First-principles data

At the r2SCAN+rVV10 level, amorphous lanthanum strontium oxide (La0.5Sr0.5O1.25) (remark: a learned potential made the glass) shows a harmonic heat capacity (100 K) of 0.203 J/(g K), a harmonic heat capacity (150 K) of 0.277 J/(g K), a harmonic heat capacity (200 K) of 0.323 J/(g K), a harmonic heat capacity (250 K) of 0.351 J/(g K), a harmonic heat capacity (300 K) of 0.369 J/(g K) and a harmonic heat capacity (400 K) of 0.390 J/(g K). According to r²SCAN, amorphous aluminum silicon yttrium scandium oxide (Al0.75Si0.1Y0.1Sc0.05O1.55) (remark: a learned potential made the glass) has a calculated gap with tail states of 4.245 eV. At the r²SCAN level, amorphous Zr-B-Nb (25 at.% B and 22 at.% Nb, balance Zr) (remark: a learned potential made the glass; this method failed its lab check) shows a total thermal conductivity at 300 K of 4.93 W/(m K), an electronic thermal conductivity at 300 K of 4.37 W/(m K) and a vibrational thermal conductivity at 300 K of 0.57 W/(m K). At the r2SCAN+rVV10 level, amorphous aluminum hafnium niobium oxide (Al0.4Hf0.31Nb0.29O1.945) (remark: a learned potential made the glass) shows a harmonic heat capacity (500 K) of 0.512 J/(g K) and a harmonic heat capacity (600 K) of 0.534 J/(g K). According to r2SCAN+rVV10, amorphous Se-Te-Si-Sb (27 at.% Te, 22 at.% Si and 12 at.% Sb, balance Se) (remark: a learned potential made the glass; this method failed its lab check; its conductivities tend to be low) has a Allen-Feldman thermal conductivity at 300 K of 0.124 W/(m K) and a thermal diffusivity at 300 K of 0.108 mm²/s. At the r²SCAN level, amorphous W-Ni-P-B (25 at.% Ni, 25 at.% P and 10 at.% B, balance W) (remark: a learned potential made the glass) shows a harmonic heat capacity (100 K) of 0.131 J/(g K), a harmonic heat capacity (150 K) of 0.174 J/(g K), a harmonic heat capacity (200 K) of 0.199 J/(g K), a harmonic heat capacity (250 K) of 0.215 J/(g K), a harmonic heat capacity (300 K) of 0.226 J/(g K) and a harmonic heat capacity (400 K) of 0.238 J/(g K). At the r2SCAN+rVV10 level, amorphous Se-Si-As (26 at.% Si and 21 at.% As, balance Se) (remark: a learned potential made the glass) shows a density of 3.563 g/cm³, a Young's modulus of 15.277 GPa, a mean coordination of 2.723, a mean bond length of 2.342 Å and a formation energy of -0.255 eV/atom. At the r2SCAN+rVV10 level, amorphous Se-As (47 at.% As, balance Se) (remark: a learned potential made the glass; this method failed its lab check; its conductivities tend to be low) shows a Allen-Feldman thermal conductivity (100 K) of 0.133 W/(m K), a Allen-Feldman thermal conductivity (150 K) of 0.142 W/(m K), a Allen-Feldman thermal conductivity (200 K) of 0.146 W/(m K), a Allen-Feldman thermal conductivity (250 K) of 0.148 W/(m K), a Allen-Feldman thermal conductivity (400 K) of 0.151 W/(m K) and a Allen-Feldman thermal conductivity (500 K) of 0.152 W/(m K). At the r2SCAN+rVV10 level, amorphous hafnium magnesium oxide (Hf0.84Mg0.16O1.84) (remark: a learned potential made the glass) shows an electronic dielectric constant of 4.23 and a static dielectric constant of 20.1. According to r2SCAN+rVV10, amorphous tin germanium indium oxide (Sn0.58Ge0.28In0.14O1.93) (remark: a learned potential made the glass; this method failed its lab check; its conductivities tend to be low) has a Allen-Feldman thermal conductivity (100 K) of 0.399 W/(m K), a Allen-Feldman thermal conductivity (150 K) of 0.527 W/(m K), a Allen-Feldman thermal conductivity (200 K) of 0.614 W/(m K), a Allen-Feldman thermal conductivity (250 K) of 0.676 W/(m K), a Allen-Feldman thermal conductivity (400 K) of 0.773 W/(m K) and a Allen-Feldman thermal conductivity (500 K) of 0.803 W/(m K). At the r2SCAN+rVV10 level, amorphous Si57Al32B11 oxide (remark: a learned potential made the glass) shows a density of 2.328 g/cm³, a Young's modulus of 67.073 GPa, a mean coordination of the cations of 3.968, a mean bond length of 1.651 Å and a formation energy of -2.950 eV/atom. At the r2SCAN+rVV10 level, amorphous Zr29Ti28Sr23Si20 oxide (remark: a learned potential made the glass; this method failed its lab check; its conductivities tend to be low) shows a Allen-Feldman thermal conductivity at 300 K of 0.789 W/(m K) and a thermal diffusivity at 300 K of 0.353 mm²/s. At the r2SCAN+rVV10 level, amorphous B0.5N0.5:H (8 at.% H, 2.975 g/cm3) (remark: a learned potential made the glass; the glass is under strong stress; this method failed its lab check; its conductivities tend to be low) shows a Allen-Feldman thermal conductivity (600 K) of 3.13 W/(m K). At the r2SCAN+rVV10 level, amorphous Zn52Ga29W19 oxide (remark: a learned potential made the glass) shows a density of 5.817 g/cm³, a Young's modulus of 76.608 GPa, a mean coordination of the cations of 4.531, a mean bond length of 1.926 Å and a formation energy of -1.901 eV/atom. According to r2SCAN+rVV10, amorphous Ge-doped SiO2 (11 cation % Ge) (remark: a learned potential made the glass) has a density of 2.39 g/cm³. At the r²SCAN level, amorphous Fe-B-Ge (22 at.% B and 6 at.% Ge, balance Fe) (remark: a learned potential made the glass) shows a density of 7.353 g/cm³, a mean coordination of 12.015, a mean bond length of 2.468 Å and a formation energy of 0.015 eV/atom.